First-principles data

| formula | symmetry | system | method | remark | result |
|---|---|---|---|---|---|
| amorphous Ga2O3 | - | O atom (bonded to 3 Ga at 1.81 to 2.05 Å), defect-free, quenched sample 7 | r²SCAN with semicore states | such values missed their lab check; a learned potential made the glass | ¹⁷O C_Q 4.75 MHz |
| initially clean NbN(100) with 10.3 nm⁻² of N replaced, each by 3 F | - | reaction N(surface) + 3 HF(g) → 3 F(surface) + NH3(g), surface unit cell of 0.78 nm² | RPBE//r²SCAN+rVV10 | not checked against measurements; a rebuilt layer, which a real surface needn't reach; the slab may be too thin | coverage-averaged reaction energy, 0 → this coverage -1.82 eV; average reaction energy from 7.7 per nm² to this coverage 0.34 eV |
| surface-hydroxylated α-Al₂O₃(0001) with bridge-bonded OH at an areal density of 15.3 nm⁻² | - | band of the bend of OH bonded to two Al (mixed with the bend of CH bonded to two C and Ru; the highest in wavenumber of 3 such; one mode per cell) at the reacting site after the step Ru(chd)(CO)3 → Ru(chd)(CO)2* + CO (chd = 1,3-cyclohexadiene), 1.4 nm² supercell | rev-vdW-DF2 | such values missed their lab check in r2SCAN+rVV10; the product may have lower forms | band position (harmonic approximation) 919 cm⁻¹ |
| elementary step SiHCl₃* → SiHCl₂* + Cl* on C54-phase TiSi₂(111) (Si termination) with Cl pre-adsorbed at 10.3 per nm² | - | 1.36 nm² surface supercell | rev-vdW-DF2 | this method missed its lab check on clean surfaces' barriers; the surface itself rearranges; the layer rearranges into a lower form than its reference; the layer has a lower arrangement that the search missed; counts from the reactant's rearranged layer; the top may be too high, as its layer is in a higher form than the reactant's; may include a further rebuilding of the surface | activation energy from the adsorbed reactant 2.27 eV |
| monoclinic ZrO₂ | - | Ni substitutional on Zr, net magnetization 2 μB (q = -2), 1 μB (q = -3) | DD-r²SCAN | from an extrapolated curve; such values missed their lab check | lattice relaxation energy in charge state -3, starting from the relaxed structure of charge state -2 1.53 eV |
| an adatom of Te on free-standing monolayer 2H-WSe2 | - | - | HSE06 | not checked against measurements | neutral defect formation energy relative to bulk Te 1.61 eV |
| 4H-SiC | - | B-Cl pair (B_C–Cl_C), 4H polytype, charge +2, on the C site with 4 Si at 1.88 to 1.90 Å and the C site with 4 Si at 1.89 Å, atom: Cl with 4 Si at 2.25 to 2.33 Å, part of the defect | HSE06 ΔSCF on r²SCAN geometries | such values missed their lab check, which had only other elements | Cl 2p XPS chemical shift vs. Cl on the C site (q = +3) -0.38 eV |
| surface-hydroxylated anatase TiO₂(001) (4.7 OH_t/nm²) | - | O atom (in C2H3O2; bonded to C; accepting 2 H bonds from O) of the adsorbed product of the step OH* + AcOH → OAc* + H2O, coverage = 0.78/nm2 | r²SCAN+rVV10 | the real surface's full reconstruction is left out; the product may have lower forms | d_O-C 1.23 Å; shortest H···acceptor distance among hydrogen bonds accepted from O 1.58 Å; Δz above the uppermost heavy atom of the adsorbate-free surface 1.3 Å |
| amorphous indium gallium zinc oxide with an atomic ratio of In:Ga:Zn = 3:2:1 | - | O atom (bonded to 2 In, 1 Ga and 1 Zn; to 1 In, 2 Ga and 1 Zn without the defect; 2.05 Å from the defect) at an O vacancy with one H 6.8 Å away (charge +1; as H on metal; the missing O was bonded to 2 In, 1 Ga and 1 Zn; the metals nearest to the vacant site are Zn at 1.9 Å, In at 1.9 Å, Ga at 2.3 Å, In at 2.5 Å and In at 3.4 Å) | HSE06 on r²SCAN geometries | such values missed their lab check; a learned potential made the glass; includes a lasting rearrangement of the glass | ¹⁷O C_Q 1.57 MHz |
| slab of Si₀.₅Ge₀.₅(100)-(2×1) with one H at each end of every surface dimer | - | recoil ejection of Ge from the surface, Ge given 11.21 eV along the outward surface normal, 3 Ge-Ge and 1 Ge-Si bonds to the rest of the surface, Δz = 2.66 Å below the highest atom, 1.22 nm² cell, 0 K, single run | r²SCAN molecular dynamics | - | maximum restoring force on the Ge atom 4.40 eV/Å; germanium height increase Δh at peak force 0.70 Å; polar emission angle as the Ge comes clear of the surface 36 degrees; lateral KE of the ejected Ge as it comes clear 0.26 eV; substrate kinetic energy as the germanium atom escapes from the surface 1.20 eV; maximum displacement magnitude among slab atoms when the Ge recoil has just cleared the surface 1.67 Å |
| wurtzite BeO | - | interstitial H, net spin moment: 0 μB for charge +1, 1 μB for charge 0, metastable defect configuration for charge 0 | r²SCAN | one charge is never the lowest (negative U); from an extrapolated curve; such values missed their lab check | lattice relaxation energy in charge state 0, starting from the relaxed structure of charge state +1 3.02 eV; electron–phonon coupling strength (Huang–Rhys factor) in charge state 0, from the geometry of charge state +1 35 |
| MgO | - | Os substitutional on Mg, net magnetization 0 μB (q = 0), 1 μB (q = -1) | r²SCAN + one-dimensional multiphonon theory with HSE06 coupling | from an extrapolated curve; such values missed their lab check badly, and real capture can be far faster | σn (direct multiphonon, 300 K, q = 0) 1.6e-20 cm² |
| cubic Al₂Pt | Fm3̄m | fluorite phase, (001)[110] shear deformation with the remaining strain components free to relax | RPBE | not checked against measurements; in r2SCAN an instability sets in before the peak; the crystal gives way abruptly | critical engineering shear strain at the stress peak 35.9 % |
| α-cristobalite SiO2(101) with 4.9 single silanols per nm² | - | reaction O-Ti(OEt)3* + H → O-Ti(OEt)2* + EtOH (ligand's removal by a hydrogen atom; following O-H* + Ti(OEt)4 → O-Ti(OEt)3* + EtOH; the grafted Ti is bonded to one O of the surface), 1.63 nm² cell | transition-state theory on r²SCAN+rVV10 | not checked against measurements | log10 reaction rate (s⁻¹ per free site, from the gas, 1 Torr, 100 °C) 2.4; log10 reaction rate (s⁻¹ per free site, from the gas, 1 Torr, 200 °C) 2.9; log10 reaction rate (s⁻¹ per free site, from the gas, 1 Torr, 300 °C) 3.2; log10 reaction rate (s⁻¹ per free site, from the gas, 1 Torr, 400 °C) 3.4 |
| GaN | - | Ge-P pair (Ge_Ga–P_N), charge +1, Cs symmetry, local vibrational mode: the highest of 3, mainly a stretch of Ge-P, in a phonon gap | RPBE at r²SCAN's lattice | its lab check passed, but had no case like this | harmonic wavenumber ν̃ 495 cm⁻¹ |
| c-In₂O₃ | - | Be substitutional on In, charge 0, spin 1/2, on the In site with 6 O at a mean 2.19 Å, about C1 symmetry, nucleus: In with 6 O at 2.09 to 2.21 Å, 2.18 Å from the atom with the most spin | HSE06 | a lower, rearranged state exists; the isotropic part lacks core polarization | ¹¹⁵In hyperfine A-tensor eigenvalue with the smallest absolute value -102 MHz; principal ¹¹⁵In hyperfine coupling constant of intermediate magnitude -105 MHz; principal ¹¹⁵In hyperfine coupling constant of largest magnitude -114 MHz |